First-principles data

The reaction N-H* + N-GaMe2* → (N)2GaMe* + CH4 (later ligand exchange; following N-H* + GaMe3 → N-GaMe2* + CH4; the grafted Ga is bonded to one N and one NH2 of the surface) on GaN(10-10) surface terminated by one NH2 per top-layer Ga and one H per top-layer N (0.99 nm² cell) was studied in HSE06-D3(BJ)//r²SCAN+rVV10 (remark: not checked against measurements), where its reaction energy (to the separated products, at the best site found) equals 0.64 eV.
Within r²SCAN+rVV10, a cluster of 6 Re atoms on the bare (0001) surface of α-Al2O3 (lowest form found, unreacted with the surface) (remark: this method missed its lab check; the flat form isn't level) is found to have a binding energy per atom against isolated adatoms (positive if bound) of 3.43 eV, an energy to detach one atom as an isolated adatom of 4.97 eV, an energy per atom relative to the bulk metal of 2.84 eV, a binding energy per atom against free atoms (positive if bound) of 5.12 eV, an energy to split into adsorbed clusters of 4 and 2 atoms of 5.29 eV and an energy to split into adsorbed clusters of 3 and 3 atoms of 5.99 eV.
Within r2SCAN meta-GGA, an O vacancy with added 2 H near the interface of amorphous Al2O3 on amorphous InGaZnO4 (1.4 Å into the amorphous Al2O3 from interface 2) (remark: one site in one model; the passivant doesn't stay bonded at the defect; this method missed its lab check) is found to have a O-H bond length (charge state +4) of 1.003 Å, a harmonic O-H stretch wavenumber (charge state +4) of 2913 cm-1, an anharmonic O-H stretch wavenumber (charge state +4) of 2434 cm-1, a harmonic O-D stretch wavenumber (charge state +4) of 2121 cm-1 and an anharmonic O-D stretch wavenumber (charge state +4) of 1878 cm-1.
Within r2SCAN meta-GGA, an O atom (bonded to 1 In, 1 Ga and 1 Zn; 2.43 Å from the defect) at interstitial H (charge -1; as H on metal; nearest metals Ga at 1.6 Å, Zn at 1.8 Å, Ga at 2.9 Å, In at 3.0 Å and Ga at 3.2 Å) in amorphous InGaZnO4 (remark: not checked against measurements; a learned potential made the glass; usually not the lowest form at this charge; without the cell's charged background, about 0.2 eV higher per unit of positive charge; with the core hole its sign may differ) is found to have an initial-state O 1s binding-energy shift (relative to its element's mean in the defect-free film) of -0.42 eV and an initial-state O 1s binding-energy shift (relative to the same atom without the defect) of -0.29 eV.
Within harmonic transition-state theory on r²SCAN+rVV10//rev-vdW-DF2, the elementary step MoF6* + * → MoF5* + F* on Mo(110) (remark: the same calculation in rev-vdW-DF2 missed its lab check on barriers; an adsorbed state has a lower form, perhaps behind a barrier; the saddle is mainly another motion than the bond's breaking) is found to have a log10 of the forward rate constant in s⁻¹ (200 °C) of 7.2, a log10 of the forward rate constant in s⁻¹ (300 °C) of 8.2 and a log10 of the forward rate constant in s⁻¹ (400 °C) of 9.0.
Within r²SCAN+rVV10, polar orthorhombic (Pca21) ZrO2 with Ba on 6.25% of the cation sites and compensating vacancies on 3.12% of the O sites ((111) film at 0% biaxial strain, one quasi-random Zr30Ba2O62 cell, single domain, axis 1 the long one and 3 along the polarization as counted from fluorite) (remark: not checked against measurements) is found to have an elastic constant C11 of 336 GPa, an elastic constant C22 of 309 GPa, an elastic constant C33 of 322 GPa, an elastic constant C23 of 102 GPa, an elastic constant C13 of 99 GPa and an elastic constant C12 of 122 GPa.
Within r²SCAN on r²SCAN+rVV10 geometries, a surface O atom (bonded to Ru, and to Si of the adsorbate; 0.8 Å above the adsorbate-free surface's top heavy atom) beside reacted SiH2(NMe2)2 (split into C4H12N2Si (on O and Ru) and 2 × H (on Ru)) on (2×2)-O/Ru(0001) (0.25 ML, hcp hollow) (coverage 0.99 per nm²) (remark: other products may be lower) is found to have a Bader charge of O (ground state) of -1.32 e and a Bader charge of O (with the core hole, counting its charge) of -0.85 e.
the Lu + Ir system (two neutral atoms in free space) (lowest electronic state found, spin-unrestricted) was studied in scalar-relativistic r²SCAN, where its net number of unpaired spins (0.45 Å apart) equals 0.00, its net number of unpaired spins (0.5 Å apart) equals 2, its net number of unpaired spins (0.6 Å apart) equals 2, its net number of unpaired spins (0.7 Å apart) equals 2, its net number of unpaired spins (0.8 Å apart) equals 2 and its net number of unpaired spins (0.9 Å apart) equals 0.00.